DFT results

Q: What does hybrid DFT (HSE06) give for Sr3Y4O9 (space group R3)?
A: The density is 4.935 g/cm³, the mean distance to the nearest neighbour is 2.265 Å, the lattice constant a is 5.937 Å, the lattice constant c is 25.21 Å and the mean distance from the Y site to its 6 nearest neighbours is 2.284 Å.

Task: estimate the r²SCAN+D3(BJ) result for hafnium tin selenide (HfSn2Se6) (space group #12).
Answer: density 6.262 g/cm³, mean distance to the nearest neighbour 2.689 Å, lattice constant a 14.06 Å, lattice constant b 3.794 Å, lattice constant c 9.192 Å and β of the conventional cell 105.8 °

Task: estimate the DFT (r2SCAN) result for MgCd5Se4Te2 (space group #157).
Answer: density 5.262 g/cm³, mean distance to the nearest neighbour 2.662 Å, lattice constant a 7.648 Å, lattice constant c 7.211 Å and mean distance from the Cd site to its 4 nearest neighbours 2.727 Å

Task: estimate the DFT (r2SCAN) result for BaSrH3I (space group #12).
Answer: density 4.501 g/cm³, mean distance to the nearest neighbour 2.715 Å, lattice constant a 17.48 Å, lattice constant b 4.356 Å, lattice constant c 7.611 Å and β of the conventional cell 115.4 °